Computed values

Within mBEEF, Cs replacing Ba (Cs<sub>Ba</sub>) (10-fold site) in Ba<sub>4</sub>B<sub>2</sub>N<sub>4</sub>O (space group Cmce, orthorhombic) (1 in 16) is found to have a calculated widest gap near the Fermi level of 3.545 eV and a calculated gap between filled and empty levels of 0.000 eV.
Cr replacing vanadium (Cr<sub>V</sub>) in TiAl3-type Pt<sub>3</sub>V (1 in 9) was studied in PET-OMat-S (machine-learned potential), where its substitution energy equals 0.91 eV.